{"compound": "CaAl4O7", "space_group": "C2/c", "method": "r²SCAN shifted to the HSE06 gap", "refractive index at 589 nm (at 17° from a)": 1.61, "refractive index at 589 nm (along b)": 1.61, "refractive index at 589 nm (at 33° from c)": 1.63, "measured": "refractive index 1.64 (single crystal, approximate, 0.4% Nd)"}
{"compound": "trigonal Fr3Ag2F9", "space_group": "P-3m1", "method": "r²SCAN shifted to the HSE06 gap", "refractive index at 589 nm (across c)": 2.23, "refractive index at 589 nm (along c)": 2.12}
{"compound": "orthorhombic RaFe2OS2", "space_group": "Pmmn", "method": "r²SCAN shifted to the HSE06 gap", "refractive index at 589 nm (along a)": 2.44, "refractive index at 589 nm (along b)": 2.28, "refractive index at 589 nm (along c)": 2.26}
{"compound": "monoclinic Ag3SbSe2S2", "space_group": "C2", "method": "r²SCAN+rVV10 shifted to the HSE06 gap", "refractive index at 589 nm (at 49° from a)": 3.26, "refractive index at 589 nm (along b)": 3.57, "refractive index at 589 nm (at 20° from c)": 3.42}
{"compound": "orthorhombic TlFeBr3", "space_group": "Pnma", "method": "r²SCAN+U+rVV10 shifted to the HSE06 gap", "refractive index at 589 nm (along a)": 2.22, "refractive index at 589 nm (along b)": 2.21, "refractive index at 589 nm (along c)": 2.24}
{"compound": "orthorhombic PuICl2", "space_group": "Cmcm", "method": "r²SCAN+rVV10 shifted to the HSE06 gap", "refractive index at 589 nm (along a)": 2.31, "refractive index at 589 nm (along b)": 2.40, "refractive index at 589 nm (along c)": 2.15}
{"compound": "orthorhombic CsKPtS2", "space_group": "Imm2", "method": "r²SCAN+rVV10 shifted to the HSE06 gap", "refractive index at 589 nm (along a)": 2.78, "refractive index at 589 nm (along b)": 2.37, "refractive index at 589 nm (along c)": 2.09}
{"compound": "rhombohedral perovskite potassium niobate", "method": "r²SCAN shifted to the HSE06 gap", "refractive index at 589 nm (across c)": 2.25, "refractive index at 589 nm (along c)": 2.15, "measured": "KNbO3 (Amm2): refractive index 2.17 (single crystal, at 633 nm, along c); KNbO3 (perovskite, Amm2): refractive index 2.33 (single crystal, at 514 nm, in the basal plane, 298 K)"}
{"compound": "monoclinic KAgBeCl4", "space_group": "P2_1/m", "method": "r²SCAN+rVV10 shifted to the HSE06 gap", "refractive index at 589 nm (along b)": 1.74, "refractive index at 589 nm (at 45° from c)": 1.75, "refractive index at 589 nm (at 28° from a)": 1.77}
{"compound": "CdCl2-type CdBr2", "space_group": "R-3m", "method": "r²SCAN+rVV10 shifted to the HSE06 gap", "refractive index at 589 nm (across c)": 2.06, "refractive index at 589 nm (along c)": 2.02, "measured": "refractive index 2.027 (at 589 nm, middle principal value)"}
{"compound": "NaBa2AlP3", "space_group": "C2/m", "method": "r²SCAN+rVV10 shifted to the HSE06 gap", "refractive index at 589 nm (along b)": 3.09, "refractive index at 589 nm (at 23° from a)": 3.21, "refractive index at 589 nm (at 41° from c)": 3.31}
{"compound": "orthorhombic K2AgCdCl5", "space_group": "Cmc2_1", "method": "r²SCAN+rVV10 shifted to the HSE06 gap", "refractive index at 589 nm (along a)": 1.78, "refractive index at 589 nm (along b)": 1.80, "refractive index at 589 nm (along c)": 1.78}
{"compound": "12R-Ba4ZrRu3O12", "method": "r²SCAN shifted to the HSE06 gap", "refractive index at 589 nm (across c)": 2.01, "refractive index at 589 nm (along c)": 2.18}
{"compound": "orthorhombic Nd(SeO3)Cl", "space_group": "Pnma", "method": "r²SCAN shifted to the HSE06 gap", "refractive index at 589 nm (along a)": 1.94, "refractive index at 589 nm (along b)": 1.97, "refractive index at 589 nm (along c)": 1.94}
{"compound": "RbAcS2", "space_group": "R-3m", "method": "r²SCAN+rVV10 shifted to the HSE06 gap", "refractive index at 589 nm (across c)": 2.17, "refractive index at 589 nm (along c)": 2.06}
{"compound": "rhombohedral Ni2GaSbO6", "space_group": "R3", "method": "r²SCAN+U shifted to the HSE06 gap", "refractive index at 589 nm (across c)": 2.08, "refractive index at 589 nm (along c)": 2.06}
{"compound": "monoclinic C10H9N3O2", "space_group": "P2_1", "method": "r²SCAN+rVV10 shifted to the HSE06 gap", "refractive index at 589 nm (at 14° from a)": 1.65, "refractive index at 589 nm (at 20° from c)": 1.85, "refractive index at 589 nm (along b)": 1.88}
{"compound": "Ba2YCu2F11", "space_group": "P32", "method": "r²SCAN shifted to the HSE06 gap", "refractive index at 589 nm (across c)": 1.52, "refractive index at 589 nm (along c)": 1.51}
{"compound": "triclinic Mg2FeMoO6", "space_group": "P1", "method": "r²SCAN+U shifted to the HSE06 gap", "refractive index at 589 nm (at 46° from b)": 1.80, "refractive index at 589 nm (at 42° from c)": 2.18, "refractive index at 589 nm (at 40° from a)": 2.43}
{"compound": "rhombohedral FeCrO3", "space_group": "R-3", "method": "r²SCAN+U shifted to the HSE06 gap", "refractive index at 589 nm (across c)": 2.54, "refractive index at 589 nm (along c)": 2.47}
{"compound": "monoclinic Sr2UNpS6", "space_group": "P2_1/c", "method": "r²SCAN+rVV10 shifted to the HSE06 gap", "refractive index at 589 nm (perpendicular to the ab plane)": 2.79, "refractive index at 589 nm (along a)": 2.95, "refractive index at 589 nm (along b)": 3.00}
{"compound": "monoclinic PrTaO4 (praseodymium orthotantalate)", "space_group": "P2_1/c", "method": "r²SCAN shifted to the HSE06 gap", "refractive index at 589 nm (at 38° from a)": 2.11, "refractive index at 589 nm (at 48° from c)": 2.14, "refractive index at 589 nm (along b)": 2.15}
{"compound": "tetragonal Zn2SnGeAs4", "space_group": "I-4", "method": "r²SCAN shifted to the HSE06 gap", "refractive index at 589 nm (across c)": 4.44, "refractive index at 589 nm (along c)": 4.52}
{"compound": "trigonal SrNpTiO6", "space_group": "P-31c", "method": "r²SCAN shifted to the HSE06 gap", "refractive index at 589 nm (across c)": 2.18, "refractive index at 589 nm (along c)": 1.93}